Computed values

formula  space group  functional  modulus of rigidity [GPa]  modulus of elasticity [GPa]
Lu2PtC  R-3m, rhombohedral  r2SCAN+rVV10  64  165
Ba2TlBi2  Immm, orthorhombic  r²SCAN  16  40
Zn4Se3S  P-43m  r²SCAN  31  81
Bi4CuSnIr7Se11  R3  r2SCAN+rVV10  73  185
LaAcO2Te  Cmcm, orthorhombic  r2SCAN+rVV10  36  92
SrRh2Si2  I4/mmm  r²SCAN  71  170
sternbergite (AgFe2S3)  Cmce, orthorhombic  r²SCAN  13  35
RuSb2Te  P21/c, monoclinic  r²SCAN  64  158
Rh3B2  R-3c, rhombohedral  r²SCAN  48  134
CdAl2SnN4  Pmn21, orthorhombic  r2SCAN+rVV10  82  213
YAgGeTe3  R3m, rhombohedral  r²SCAN  17  45
rhombohedral NaNbO3  R3c, rhombohedral  PBEsol  52  136
Zr3Ti2TaO  Fd-3m  r²SCAN  51  136
Fe2CrVO6  R3, rhombohedral  r2SCAN+U  92  241
Pb2HfSe4  Pbam, orthorhombic  r2SCAN+rVV10  19  47
NaNiGa2  Cmcm, orthorhombic  r2SCAN+rVV10  29  65
Cu2MgTiO4  C2/m, monoclinic  r2SCAN+U  56  149
Ni4Al3Ge  Im-3m, cubic  r²SCAN  71  188
BeSi7B55As7  P1, triclinic  r2SCAN+rVV10  164  378
Be4SnAs11  C2/m  r²SCAN  32  76
HfTiO4  P21212  r2SCAN+rVV10  90  239
CeHf7O16  P2, monoclinic  r²SCAN  69  182
Hf6MoN7  R-3  r²SCAN  139  359
MnHg2In4Pb2  P2/m, monoclinic  r²SCAN  14  38
Pd3CuIn4  Im-3m, cubic  r²SCAN  33  92
Na3BiSb2Se6  P-1, triclinic  r²SCAN  20  45
NiGeSi2O7  P1, triclinic  r2SCAN+U  94  242
CrB-type ScGa  -  r²SCAN  52  129
AlSiCN  P3m1, trigonal  r²SCAN  157  380
BiNiO3  Pnma, orthorhombic  r2SCAN+U  67  172
PtTe  R-3m  r2SCAN+rVV10  29  76
Cu2ZnTiTe4  P-42m  r²SCAN  21  50